Relaxed structures from a DFT study of interstitial Si at the C core of the Frank partial of vacancy type in SiC (P63mc)

They can include metastable forms and reference structures, such as a clean host or a free molecule. Learned potentials proposed many of the starting structures, and made any amorphous part.

The defect in the dipole's cell (C360Si361, charge -2), relaxed in r2SCAN:
721
Lattice="15.9459 -19.0004 0.0069 16.0182 19.0004 0.1043 0 0 12.3107" pbc="T T T"
C 15.936 -9.072 0.033
Si 14.178 -8.367 0.03
C 14.197 -6.489 0.048
Si 10.667 -5.598 0.022
C 10.725 -3.746 0.049
Si 7.171 -2.663 0.039
C 9.01 2.959 0.039
Si 7.113 5.759 0.049
C 19.48 -6.544 0.059
Si 15.983 -5.928 0.058
Si 21.236 -5.857 0.063
C 16.033 -4.06 0.08
C 21.253 -3.998 0.074
Si 17.8 -3.434 0.08
Si 12.563 -3.342 0.08
Si 22.992 -3.304 0.07
C 17.879 -1.566 0.097
C 12.742 -1.517 0.124
Si 16.146 -0.935 0.11
Si 21.355 -0.899 0.09
C 16.126 0.929 0.123
C 21.243 0.918 0.112
Si 14.401 1.55 0.143
Si 19.532 1.541 0.108
C 14.295 3.412 0.114
C 19.491 3.417 0.1
Si 10.758 3.79 0.095
Si 21.26 3.963 0.096
Si 16.039 4.055 0.105
C 10.698 5.634 0.08
C 21.279 5.836 0.092
C 16.012 5.93 0.093
Si 12.467 6.391 0.088
Si 17.777 6.563 0.091
C 7.126 7.664 0.052
C 12.47 8.264 0.08
C 17.768 8.456 0.084
Si 10.66 8.693 0.073
Si 15.994 9.075 0.082
C 10.662 10.57 0.065
Si 11.049 -0.867 0.167
C 11.131 0.935 0.177
Si 9.35 1.177 0.154
C 7.249 -0.8 0.258
C 4.315 -0.399 1.438
Si 6.089 0.136 1.426
C 16.775 -16.755 1.505
C 18.615 -14.198 1.533
C 13.237 -14.037 1.53
Si 15.029 -13.489 1.534
Si 20.4 -13.509 1.55
C 9.733 -11.106 1.54
C 7.944 -8.405 1.53
C 6.15 -5.714 1.516
Si 7.969 -5.295 1.54
C 2.585 -2.933 1.492
Si 4.397 -2.361 1.485
Si 0.763 0.319 1.477
C 6.309 2.264 1.489
Si 2.65 2.877 1.498
C 15.044 -11.569 1.553
C 20.399 -11.581 1.571
Si 18.605 -10.991 1.564
Si 13.287 -10.826 1.551
C 18.597 -9.093 1.578
C 13.268 -8.933 1.564
C 23.923 -8.741 1.599
Si 16.829 -8.454 1.577
Si 22.117 -8.297 1.591
Si 11.515 -8.158 1.556
C 16.844 -6.567 1.594
C 22.117 -6.434 1.601
C 11.522 -6.277 1.571
Si 18.611 -5.932 1.599
Si 13.34 -5.836 1.591
Si 23.864 -5.7 1.604
C 18.648 -4.064 1.615
C 13.4 -3.986 1.622
C 23.842 -3.887 1.609
C 8.011 -3.424 1.55
Si 15.187 -3.417 1.623
Si 20.401 -3.398 1.615
Si 9.862 -3.113 1.609
Si 25.486 -2.952 1.609
C 29.104 -2.936 1.608
C 20.492 -1.545 1.628
Si 24.22 -1.067 1.608
Si 18.74 -0.933 1.635
C 30.886 -0.31 1.599
C 25.292 0.465 1.593
Si 27.184 0.525 1.605
C 18.681 0.927 1.648
C 27.374 2.521 1.618
Si 29.183 3.023 1.619
Si 8.038 3.289 1.602
C 22.099 3.346 1.634
C 16.896 3.438 1.644
Si 23.886 3.778 1.62
Si 13.414 3.996 1.65
Si 18.649 4.046 1.638
C 8.024 5.216 1.593
C 23.937 5.637 1.626
C 13.373 5.847 1.631
C 18.642 5.925 1.632
Si 25.756 5.991 1.634
Si 9.776 6.107 1.618
Si 15.131 6.537 1.631
Si 20.423 6.489 1.63
C 9.795 7.989 1.611
Si 7.98 8.384 1.595
C 15.123 8.423 1.623
C 20.417 8.376 1.627
Si 23.993 8.703 1.634
Si 13.331 8.948 1.62
Si 18.656 9.06 1.624
C 13.317 10.845 1.611
C 18.633 10.957 1.618
Si 11.507 11.309 1.605
Si 22.194 11.384 1.626
Si 16.85 11.621 1.615
C 11.491 13.22 1.602
C 16.823 13.54 1.608
Si 13.21 14.092 1.604
Si 18.614 14.145 1.609
Si 14.959 16.752 1.598
C 15.286 -1.554 1.652
C 10.093 -1.325 1.685
Si 13.561 -0.919 1.678
C 13.571 0.927 1.693
Si 11.837 1.522 1.734
Si 22.198 1.478 1.655
Si 16.96 1.56 1.657
C 11.675 3.337 1.655
Si 8.541 -0.28 1.764
C 6.96 -0.661 2.841
Si 15.863 -16.1 3.05
Si 5.279 -5.001 3.048
C 5.279 -3.084 3.032
Si 7.095 -2.59 3.01
C 1.663 -0.337 3.021
Si 3.475 0.288 3.001
C 3.562 2.229 3.031
Si 5.385 2.909 3.036
C 14.041 -16.694 3.051
C 15.913 -14.172 3.069
Si 17.707 -13.554 3.075
Si 12.382 -13.302 3.072
C 17.717 -11.634 3.097
C 12.388 -11.386 3.087
Si 15.941 -10.968 3.095
Si 21.263 -10.877 3.115
Si 10.638 -10.582 3.082
C 15.936 -9.073 3.111
C 21.252 -8.992 3.125
C 10.604 -8.691 3.092
Si 14.178 -8.368 3.108
Si 19.473 -8.429 3.121
Si 24.797 -8.03 3.14
Si 8.847 -7.882 3.076
C 14.197 -6.49 3.127
C 19.481 -6.545 3.136
C 24.798 -6.165 3.143
C 8.837 -5.995 3.077
Si 15.984 -5.928 3.135
Si 21.237 -5.857 3.14
Si 10.665 -5.605 3.122
Si 26.516 -5.251 3.148
Si 22.993 -3.304 3.148
C 26.488 -3.329 3.148
Si 28.152 -2.324 3.147
C 23.155 -1.42 3.149
C 28.074 -0.273 3.144
Si 29.948 0.35 3.144
Si 24.454 1.259 3.127
C 5.374 4.876 3.078
Si 7.113 5.75 3.124
C 7.126 7.658 3.129
C 10.662 10.569 3.143
C 14.138 13.49 3.146
C 19.499 13.47 3.15
Si 15.914 14.179 3.147
C 15.883 16.106 3.141
Si 17.694 16.735 3.135
C 16.034 -4.06 3.157
C 21.254 -3.999 3.151
C 10.717 -3.75 3.167
Si 17.8 -3.434 3.156
Si 12.55 -3.342 3.168
C 17.877 -1.565 3.174
C 12.686 -1.512 3.221
Si 10.963 -0.87 3.242
Si 16.143 -0.934 3.187
Si 21.357 -0.899 3.166
C 16.122 0.931 3.198
C 21.245 0.918 3.189
Si 19.535 1.542 3.184
Si 14.394 1.55 3.219
C 8.995 2.912 3.179
C 24.712 3.098 3.156
Si 26.542 3.315 3.16
C 14.294 3.412 3.189
C 19.492 3.417 3.176
Si 10.734 3.767 3.19
Si 21.261 3.962 3.173
Si 16.037 4.055 3.182
C 26.608 5.247 3.171
C 10.691 5.621 3.163
C 21.279 5.835 3.17
C 16.011 5.93 3.171
Si 23.079 6.309 3.167
Si 12.461 6.384 3.167
Si 17.776 6.562 3.17
C 23.077 8.19 3.172
C 12.468 8.26 3.159
C 17.767 8.455 3.165
Si 10.659 8.69 3.15
Si 21.321 8.934 3.169
Si 15.993 9.073 3.162
C 21.296 10.825 3.166
C 15.969 10.975 3.156
Si 14.17 11.553 3.151
Si 19.525 11.559 3.159
C 11.032 0.92 3.283
Si 9.201 1.075 3.471
Si 6.264 0.187 4.379
C 4.422 -0.374 4.503
C 16.771 -16.755 4.586
C 18.612 -14.196 4.61
C 13.236 -14.037 4.608
Si 15.028 -13.489 4.612
Si 20.398 -13.507 4.622
C 15.044 -11.569 4.631
C 20.398 -11.579 4.646
C 9.733 -11.106 4.619
Si 18.605 -10.99 4.64
Si 13.286 -10.826 4.629
C 13.269 -8.934 4.642
C 7.941 -8.407 4.612
Si 11.516 -8.16 4.637
C 6.155 -5.699 4.59
Si 7.963 -5.251 4.589
C 7.98 -3.343 4.558
C 2.599 -2.92 4.57
Si 4.418 -2.333 4.555
Si 0.753 0.319 4.565
C 6.33 2.284 4.56
Si 2.647 2.879 4.574
C 18.597 -9.092 4.656
C 23.923 -8.741 4.676
Si 16.829 -8.454 4.654
Si 22.118 -8.296 4.667
C 16.845 -6.567 4.671
C 22.117 -6.433 4.678
C 11.526 -6.281 4.656
Si 18.612 -5.932 4.676
Si 13.343 -5.836 4.669
Si 23.865 -5.699 4.682
C 18.649 -4.064 4.691
C 13.403 -3.986 4.699
C 23.843 -3.886 4.686
Si 15.188 -3.418 4.699
Si 20.402 -3.398 4.692
Si 9.807 -3.023 4.686
Si 25.486 -2.952 4.687
C 29.102 -2.936 4.688
C 15.282 -1.554 4.724
C 20.494 -1.545 4.704
Si 24.221 -1.067 4.685
Si 13.555 -0.916 4.746
Si 18.742 -0.933 4.71
C 30.879 -0.31 4.684
C 25.292 0.465 4.671
Si 27.184 0.525 4.684
C 18.684 0.927 4.722
Si 22.199 1.478 4.732
Si 16.964 1.561 4.728
C 27.374 2.521 4.696
Si 29.182 3.023 4.698
Si 8.028 3.323 4.688
C 11.68 3.325 4.73
C 22.1 3.346 4.712
C 16.898 3.439 4.719
Si 23.886 3.778 4.698
Si 13.415 3.993 4.725
Si 18.651 4.047 4.715
C 8.02 5.233 4.68
C 23.937 5.637 4.705
C 13.372 5.845 4.708
C 18.643 5.926 4.71
Si 25.756 5.991 4.712
Si 9.774 6.108 4.696
Si 15.13 6.536 4.709
Si 20.423 6.489 4.709
C 9.795 7.99 4.69
Si 7.98 8.384 4.671
C 15.122 8.422 4.702
C 20.417 8.377 4.709
Si 23.992 8.703 4.715
Si 13.33 8.946 4.698
Si 18.657 9.063 4.705
C 13.316 10.844 4.69
C 18.635 10.961 4.702
Si 11.507 11.309 4.683
Si 22.198 11.392 4.705
Si 16.853 11.624 4.694
C 11.49 13.22 4.681
C 16.828 13.545 4.688
Si 13.209 14.092 4.684
Si 18.621 14.155 4.686
Si 14.956 16.752 4.68
C 9.934 -1.181 4.825
C 13.568 0.928 4.764
Si 11.831 1.509 4.8
C 8.752 -0.079 5.125
C 7.269 -0.554 5.721
Si 7.172 -2.512 6.045
C 14.04 -16.692 6.13
Si 15.862 -16.098 6.128
C 15.911 -14.17 6.147
Si 8.846 -7.862 6.147
C 8.832 -5.96 6.138
Si 5.307 -4.959 6.122
C 5.336 -3.011 6.098
C 1.695 -0.328 6.092
Si 3.528 0.302 6.054
C 3.573 2.241 6.103
Si 5.39 2.926 6.1
Si 17.705 -13.55 6.151
Si 12.382 -13.3 6.15
C 17.715 -11.631 6.174
C 12.387 -11.384 6.165
Si 15.94 -10.967 6.172
Si 21.26 -10.869 6.19
Si 10.636 -10.579 6.16
C 15.936 -9.072 6.188
C 21.25 -8.987 6.201
C 10.6 -8.685 6.169
Si 14.179 -8.367 6.185
Si 19.471 -8.426 6.199
Si 24.797 -8.029 6.217
C 14.199 -6.49 6.204
C 19.481 -6.543 6.214
C 24.798 -6.163 6.221
Si 15.985 -5.928 6.212
Si 21.237 -5.857 6.218
Si 10.661 -5.578 6.187
Si 26.516 -5.25 6.226
C 16.036 -4.06 6.232
C 21.254 -3.998 6.228
C 10.708 -3.71 6.222
Si 17.802 -3.434 6.232
Si 12.552 -3.337 6.237
Si 22.993 -3.304 6.225
C 26.488 -3.327 6.227
Si 28.153 -2.323 6.227
C 17.882 -1.565 6.247
C 23.155 -1.42 6.227
Si 21.358 -0.899 6.243
C 28.074 -0.272 6.224
Si 29.948 0.351 6.225
Si 24.454 1.259 6.204
C 8.991 2.876 6.243
C 24.712 3.098 6.234
Si 26.541 3.315 6.238
C 5.373 4.889 6.151
C 26.608 5.247 6.249
C 10.689 5.613 6.239
Si 7.108 5.766 6.202
C 21.28 5.836 6.248
C 16.013 5.931 6.248
Si 23.079 6.31 6.246
Si 12.461 6.382 6.244
Si 17.778 6.564 6.248
C 7.122 7.669 6.207
C 12.467 8.259 6.237
C 17.768 8.458 6.244
Si 10.659 8.692 6.227
Si 21.322 8.94 6.247
Si 15.993 9.076 6.24
C 10.662 10.57 6.221
C 21.301 10.834 6.245
C 15.971 10.979 6.235
Si 14.171 11.556 6.229
Si 19.536 11.575 6.236
C 14.142 13.494 6.224
C 19.522 13.498 6.226
Si 15.92 14.185 6.225
C 15.893 16.113 6.219
Si 17.71 16.745 6.213
C 12.696 -1.51 6.29
Si 10.987 -0.865 6.327
Si 16.149 -0.933 6.256
C 16.132 0.931 6.267
C 21.246 0.917 6.266
Si 19.536 1.542 6.261
Si 14.409 1.553 6.282
C 14.301 3.414 6.263
C 19.493 3.417 6.254
Si 10.74 3.756 6.26
Si 21.261 3.963 6.251
Si 16.042 4.057 6.257
C 23.076 8.191 6.252
C 11.058 0.926 6.369
Si 9.241 1.035 6.503
Si 6.347 0.253 7.365
C 8.002 -3.315 7.627
C 2.627 -2.901 7.645
Si 4.456 -2.302 7.626
C 4.488 -0.348 7.551
Si 0.776 0.324 7.637
C 6.341 2.322 7.627
Si 2.65 2.886 7.645
C 16.777 -16.75 7.661
C 18.612 -14.19 7.685
C 13.237 -14.035 7.686
Si 15.028 -13.487 7.69
Si 20.391 -13.488 7.69
C 15.044 -11.567 7.709
C 20.395 -11.567 7.719
C 9.732 -11.104 7.696
Si 18.602 -10.985 7.716
Si 13.285 -10.823 7.706
C 18.595 -9.089 7.733
C 13.266 -8.93 7.719
Si 16.828 -8.452 7.731
C 7.944 -8.393 7.686
Si 22.116 -8.294 7.745
Si 11.513 -8.151 7.71
C 16.845 -6.566 7.748
C 11.52 -6.267 7.725
Si 13.342 -5.834 7.742
C 6.165 -5.677 7.666
Si 7.971 -5.225 7.662
C 25.291 0.466 7.749
Si 8.037 3.334 7.747
C 8.024 5.239 7.749
Si 7.98 8.392 7.747
C 23.923 -8.737 7.753
C 22.116 -6.432 7.756
Si 18.612 -5.931 7.754
Si 23.864 -5.699 7.76
C 18.649 -4.063 7.769
C 13.403 -3.985 7.77
C 23.842 -3.886 7.764
Si 15.192 -3.418 7.773
Si 20.402 -3.398 7.769
Si 9.825 -3.009 7.766
Si 25.486 -2.952 7.766
C 29.108 -2.933 7.766
C 15.299 -1.556 7.794
C 20.494 -1.545 7.781
Si 24.22 -1.066 7.763
Si 13.582 -0.914 7.811
Si 18.743 -0.933 7.786
C 30.893 -0.306 7.76
Si 27.183 0.526 7.762
C 13.606 0.93 7.826
C 18.686 0.927 7.799
Si 22.197 1.477 7.811
Si 16.967 1.56 7.803
C 27.373 2.522 7.774
Si 29.182 3.025 7.776
C 11.695 3.336 7.801
C 22.099 3.346 7.79
C 16.899 3.439 7.796
Si 23.886 3.778 7.776
Si 13.426 4 7.799
Si 18.652 4.047 7.792
C 23.937 5.637 7.783
C 13.377 5.85 7.785
C 18.644 5.927 7.787
Si 25.755 5.992 7.79
Si 9.777 6.112 7.77
Si 15.133 6.539 7.785
Si 20.424 6.491 7.786
C 9.795 7.992 7.766
C 15.123 8.425 7.779
C 20.418 8.38 7.785
Si 23.994 8.711 7.791
Si 13.33 8.948 7.774
Si 18.658 9.069 7.781
C 13.317 10.846 7.767
C 18.641 10.971 7.777
Si 11.508 11.311 7.76
Si 22.202 11.407 7.781
Si 16.858 11.631 7.771
C 11.492 13.222 7.758
C 16.84 13.554 7.764
Si 13.212 14.095 7.761
Si 18.637 14.172 7.763
Si 14.965 16.757 7.758
C 9.971 -1.171 7.905
Si 11.885 1.523 7.856
C 8.781 -0.069 8.137
C 7.326 -0.544 8.676
Si 7.192 -2.478 9.123
Si 3.567 0.319 9.121
C 14.042 -16.691 9.206
Si 15.865 -16.096 9.204
C 15.914 -14.169 9.224
Si 17.708 -13.55 9.229
Si 12.382 -13.299 9.228
C 12.387 -11.382 9.243
Si 10.636 -10.577 9.236
C 10.599 -8.682 9.243
Si 8.846 -7.854 9.225
C 8.833 -5.946 9.217
Si 5.319 -4.944 9.201
C 5.358 -2.988 9.176
C 1.724 -0.32 9.164
C 3.581 2.256 9.174
Si 5.375 2.987 9.154
C 5.367 4.922 9.214
C 17.717 -11.631 9.252
Si 15.941 -10.967 9.251
Si 21.258 -10.869 9.269
C 15.936 -9.071 9.266
C 21.249 -8.986 9.28
Si 14.178 -8.366 9.262
Si 19.47 -8.425 9.277
Si 24.797 -8.028 9.296
C 14.198 -6.489 9.279
C 19.479 -6.542 9.292
C 24.798 -6.163 9.299
Si 15.984 -5.928 9.289
Si 21.236 -5.856 9.296
Si 10.664 -5.572 9.264
Si 26.516 -5.249 9.303
C 16.036 -4.06 9.309
C 21.253 -3.998 9.307
C 10.715 -3.705 9.3
Si 17.803 -3.434 9.31
Si 12.563 -3.338 9.312
Si 22.992 -3.304 9.304
C 26.488 -3.327 9.304
Si 28.154 -2.322 9.303
C 17.885 -1.566 9.325
C 23.154 -1.419 9.305
Si 16.154 -0.935 9.334
Si 21.356 -0.899 9.322
C 28.075 -0.271 9.299
Si 29.951 0.353 9.299
C 16.139 0.93 9.346
C 21.243 0.917 9.345
Si 24.453 1.259 9.282
Si 19.533 1.541 9.34
C 9.009 2.901 9.301
C 24.712 3.098 9.311
Si 26.541 3.316 9.316
C 14.303 3.415 9.341
C 19.491 3.417 9.332
Si 10.759 3.771 9.331
Si 21.26 3.963 9.329
Si 16.044 4.057 9.335
C 26.608 5.248 9.327
C 10.695 5.622 9.314
Si 7.108 5.781 9.27
C 21.28 5.836 9.325
C 16.015 5.932 9.325
Si 23.08 6.312 9.322
Si 12.466 6.387 9.321
Si 17.779 6.565 9.324
C 7.122 7.678 9.28
C 23.077 8.194 9.327
C 12.469 8.262 9.314
C 17.768 8.459 9.319
Si 10.66 8.695 9.304
Si 21.323 8.943 9.323
Si 15.994 9.078 9.316
C 10.662 10.572 9.297
C 21.304 10.84 9.319
C 15.973 10.982 9.31
Si 14.173 11.558 9.305
Si 19.54 11.582 9.314
C 14.146 13.497 9.3
C 19.532 13.509 9.305
Si 15.926 14.19 9.301
C 15.906 16.119 9.296
Si 17.731 16.754 9.289
C 12.745 -1.516 9.353
Si 11.057 -0.86 9.385
C 11.14 0.934 9.404
Si 14.419 1.553 9.36
Si 9.353 1.091 9.471
Si 6.309 0.472 10.343
C 4.529 -0.322 10.646
C 16.779 -16.75 10.736
C 6.167 -5.679 10.746
Si 7.974 -5.22 10.749
C 8 -3.29 10.743
C 2.642 -2.892 10.726
Si 4.489 -2.301 10.716
Si 0.772 0.324 10.705
C 6.317 2.419 10.677
Si 2.654 2.885 10.726
C 18.616 -14.193 10.765
C 13.237 -14.035 10.763
Si 15.03 -13.488 10.767
Si 20.4 -13.5 10.779
C 15.044 -11.568 10.786
C 20.399 -11.575 10.803
C 9.733 -11.103 10.773
Si 18.605 -10.988 10.797
Si 13.286 -10.824 10.784
C 18.596 -9.091 10.811
C 13.268 -8.932 10.796
C 23.923 -8.738 10.832
Si 16.828 -8.453 10.809
C 7.944 -8.396 10.761
Si 22.116 -8.295 10.824
Si 11.515 -8.157 10.785
C 16.844 -6.566 10.827
C 22.116 -6.433 10.834
C 11.524 -6.278 10.795
Si 18.611 -5.931 10.833
Si 13.343 -5.836 10.82
Si 23.864 -5.699 10.838
C 18.648 -4.063 10.848
C 13.407 -3.987 10.848
C 23.842 -3.886 10.842
Si 20.401 -3.398 10.848
Si 9.837 -2.999 10.847
Si 25.486 -2.952 10.843
C 29.107 -2.933 10.841
Si 24.219 -1.067 10.841
C 30.891 -0.306 10.83
C 25.291 0.465 10.827
Si 27.184 0.526 10.838
Si 8.04 3.372 10.802
C 8.022 5.259 10.814
Si 9.78 6.12 10.845
C 9.796 7.997 10.842
Si 7.98 8.389 10.827
C 13.317 10.847 10.843
C 18.639 10.967 10.849
Si 11.508 11.31 10.838
Si 16.858 11.631 10.848
C 11.492 13.222 10.835
C 16.841 13.557 10.841
Si 13.211 14.095 10.837
Si 18.64 14.173 10.842
Si 14.964 16.756 10.831
Si 15.194 -3.419 10.852
C 15.306 -1.557 10.875
C 20.492 -1.545 10.861
C 10.073 -1.164 10.944
Si 13.591 -0.917 10.895
Si 18.74 -0.933 10.868
C 13.615 0.927 10.907
C 18.682 0.926 10.88
Si 11.9 1.525 10.935
Si 22.197 1.477 10.889
Si 16.961 1.559 10.888
C 27.374 2.522 10.851
Si 29.183 3.024 10.852
C 11.697 3.337 10.88
C 22.099 3.346 10.868
C 16.896 3.438 10.877
Si 23.886 3.779 10.853
Si 13.429 4 10.878
Si 18.65 4.046 10.871
C 23.937 5.638 10.859
C 13.378 5.851 10.863
C 18.643 5.926 10.864
Si 25.756 5.993 10.867
Si 15.134 6.539 10.862
Si 20.423 6.49 10.863
C 15.124 8.425 10.855
C 20.417 8.379 10.859
Si 23.994 8.709 10.866
Si 13.332 8.95 10.851
Si 18.658 9.066 10.856
Si 22.204 11.404 10.857
C 8.971 -0.009 10.966
C 7.608 -0.235 11.333
C 1.692 -0.328 12.229
Si 3.521 0.31 12.2
C 14.042 -16.692 12.283
Si 15.865 -16.099 12.281
C 15.914 -14.171 12.302
Si 17.709 -13.553 12.309
Si 12.382 -13.301 12.305
C 17.718 -11.633 12.33
C 12.388 -11.384 12.32
Si 15.942 -10.968 12.329
Si 10.637 -10.579 12.314
C 10.602 -8.685 12.321
Si 8.846 -7.867 12.302
C 8.833 -5.968 12.298
Si 5.292 -4.988 12.283
C 5.32 -3.06 12.275
C 3.574 2.241 12.259
Si 5.386 2.927 12.27
C 5.378 4.886 12.313
Si 21.262 -10.875 12.35
C 21.251 -8.99 12.358
Si 19.472 -8.428 12.355
Si 24.797 -8.03 12.374
C 24.798 -6.164 12.376
Si 26.516 -5.25 12.38
C 26.488 -3.328 12.381
Si 28.153 -2.323 12.379
C 23.154 -1.419 12.383
C 28.076 -0.272 12.376
Si 29.951 0.352 12.374
Si 24.453 1.259 12.36
C 24.712 3.098 12.389
Si 26.542 3.315 12.393
C 26.608 5.248 12.404
Si 23.079 6.311 12.399
C 23.077 8.192 12.403
Si 21.322 8.937 12.398
C 21.299 10.83 12.393
C 15.971 10.978 12.385
Si 14.172 11.556 12.382
Si 19.53 11.565 12.391
C 14.142 13.494 12.376
C 19.51 13.481 12.384
Si 15.92 14.184 12.377
C 15.894 16.112 12.369
Si 17.712 16.744 12.36
